First-principles data

Within DFT (r2SCAN), hydrogen replacing oxygen in cuprite (Cu2O) is found to have a Bader charge on H for defect charge state q = +1 of -0.36 e, a Bader charge on H for defect charge state q = 0 of -0.31 e and a Bader charge on H for defect charge state q = -1 of -0.38 e.

Within LAK, interstitial H in a stack of amorphous Al2O3 between TiN(001) electrodes (3.6 Å inside the electrode from interface 2, 8.6×10¹³ per cm²) (remark: one site in one model) is found to have an atoms-in-molecules (AIM) net charge on the hydrogen atom of 0.18 e.

Within DFT (r2SCAN), interstitial H in Si2CN4 (space group Aea2) is found to have a Bader charge on H for defect charge state q = +1 of 0.43 e and a Bader charge on H for defect charge state q = -1 of -0.03 e.

Hydrogen replacing oxygen in cubic MgO (space group Fm-3m) was studied in DFT (r2SCAN), where its Bader charge on H for defect charge state q = +1 equals -0.88 e.